First-principles data

Q: What does r²SCAN + Boltzmann transport with a constant relaxation time give for Li7Sn2 in Cmmm, no. 65 (geometry optimized at the r²SCAN level, axis convention c < a < b) (remark: this method missed its lab check on Hall coefficients for a constant mean free path; a component's sign depends on the scattering that is assumed; so anisotropic that a polycrystal's value can lie far from the mean)?
A: The initial slope dρ_H/dB of the ordinary Hall resistivity for B ∥ a at 295 K (negative if electron-like) is -5.31 ×10⁻¹⁰ m³/C, the ordinary R_H (B ∥ b, B → 0, 295 K) is 0.095 ×10⁻¹⁰ m³/C, the ordinary Hall coefficient R_0 in the low-field limit (T = 295 K, H ∥ c, negative for electrons) is -19.4 ×10⁻¹⁰ m³/C and the orientationally averaged weak-field ordinary Hall coefficient at 295 K is -8.21 ×10⁻¹⁰ m³/C.

Task: estimate the B2GP-PLYP-D3(BJ)//ωB97X-D3(BJ) result for the gas-phase dissociative ionization e⁻ + GeBrI2 → GeI2⁺ + Br + 2 e⁻ (remark: not checked against measurements).
Answer: thermochemical threshold E_th(0 K) 10.54 eV

Task: estimate the r²SCAN+rVV10 result for wurtzite-structure Al0.67Sc0.33N with 8.33% of its cation sites occupied by Y (film orientation (0001), biaxial strain 0%, one Al28Sc16Y4N48 SQS, switching path: uniform, via layered hexagonal).
Answer: saddle-point volume per cation site 21.89 Å^3, c/a ratio at the transition state 1.373 and computed energy gap (at the transition state) 1.46 eV

Q: What does HSE06-D3(BJ)//r²SCAN+rVV10 give for the reaction H2(g) → H* + H* (dissociative adsorption) at two atoms of one trimer (bare As and bare As) on clean GaAs(111)B-2×2 (1.66 nm² cell) (remark: not checked against measurements)?
A: The precursor-state adsorption energy before reaction (negative = bound) is -0.08 eV and the energy of the product relative to the separated reactants is 0.08 eV.

Task: estimate the ωB97M-V//PBE0-D3(BJ) result for the gas-phase reaction TeH(tBu) → TeH + tBu (remark: spin-orbit coupling is treated only roughly).
Answer: bond dissociation energy at 298 K (as an enthalpy) 192.2 kJ mol⁻¹, ΔG (298 K, 1 bar) 143 kJ mol⁻¹, ΔG (500 K, 1 bar) 110 kJ mol⁻¹ and ΔG (700 K, 1 bar) 78 kJ mol⁻¹

Q: What does ωB97M-V//ωB97X-D3(BJ) give for the product complex of the gas-phase ligand exchange ScCp3 + AlH3 → ScHCp2 + AlH2Cp (2S+1 = 1) (remark: not checked against measurements)?
A: The enthalpy minus the summed enthalpies of the isolated reactants, all at 298 K is -140.2 kJ mol⁻¹.

Q: What does ωB97M-V/SMD//B3LYP-D4 with 12 explicit outer waters and a learned potential's vibrations give for the aqueous conversion of [Y(C5H7O2)(H2O)6]²⁺ (dodecahedral, singlet, ligand bound by 2 carbonyl O) to [Y(C5H7O2)(H2O)7]²⁺ (capped square antiprismatic, singlet, ligand bound by 2 carbonyl O) (balanced by liquid water; ligand, in any protonation state: acetylacetonate) (remark: not checked against measurements; unsure by about 10 kJ/mol)?
A: The Gibbs energy change under standard-state conditions at 25 °C is 10.0 kJ mol⁻¹.

Task: estimate the LDA result for wz-AlN:Ga,Y with 16.7% Ga and 16.7% Y as percentages of all cation sites (σ = 0, monodomain, single SQS configuration, Al32Ga8Y8N48) (remark: not checked against measurements).
Answer: piezoelectric modulus e33 1.82 C m⁻², piezoelectric modulus e31 -0.70 C m⁻², piezoelectric modulus e15 -0.42 C m⁻² and piezoelectric modulus e31,f of a laterally clamped film -1.47 C m⁻²